DFT results

## Cs3Ag3BiAs (space group #160)
r2SCAN+rVV10 results
V/N: 35 Å3/atom